Computed values

DFT-PBEsol predicts that Al2InSc3N6 (P3m1) has a bulk modulus K of 218 GPa. rVV10 gives Sn2Pd2Se5S (Cm) a bulk modulus K of 30 GPa. DFT-PBEsol gives Ga3In2Sb5 (R3m) a bulk modulus K of 47 GPa. DFT-PBEsol gives KNbS2 (P-6m2) a bulk modulus K of 78 GPa. DFT-PBEsol predicts that HfZn2O4 (Cmmm) has a bulk modulus K of 170 GPa. DFT-PBEsol predicts that Al2Ga3InP2As4 (P1) has a bulk modulus K of 72 GPa. DFT-PBEsol predicts that Al2SrO4 (Fd-3m) has a bulk modulus K of 158 GPa. rVV10 gives Mo2Ta2S7Se (P3m1) a bulk modulus K of 55 GPa. DFT-PBEsol gives GaBaPO (P3m1) a bulk modulus K of 67 GPa. rVV10 predicts that In2S2BrI (Cm) has a bulk modulus K of 21 GPa. EAM (force field) predicts that CoPtNi (Imm2) has a bulk modulus K of 205 GPa. DFT-HSE06 gives Ni3Ru (I4/mmm) a bulk modulus K of 253 GPa. rVV10 predicts that P4SeS (P-1) has a bulk modulus K of 28 GPa. Stillinger-Weber (force field) predicts that Hg3S2Te (P3m1) has a bulk modulus K of 56 GPa. DFT-PBEsol gives Pd4La2Mg3Li (C222) a bulk modulus K of 70 GPa. EAM (force field) gives Cu3Pt2 (C2/m) a bulk modulus K of 173 GPa. PET-OMat-S (machine-learned potential) predicts that WV4Ti (F-43m) has a bulk modulus K of 180 GPa. Hartree-Fock predicts that InK3Cl6 (R-3) has a bulk modulus K of 15 GPa. PET-OMat-S (machine-learned potential) predicts that Pt2RhTa3 (P4/mmm) has a bulk modulus K of 228 GPa. DFT-PBEsol gives GaVTa (Imma) a bulk modulus K of 195 GPa. DFT-HSE06 predicts that Ni2PtMn (P4/mmm) has a bulk modulus K of 149 GPa. rVV10 predicts that In3TlH4Te4 (P1) has a bulk modulus K of 12 GPa. PET-OMat-S (machine-learned potential) gives ScRbGeBr6 (P312) a bulk modulus K of 12 GPa. PET-MAD-S 1.6 (machine-learned potential) predicts that GaZn2Rh4Hf (P4/mmm) has a bulk modulus K of 179 GPa.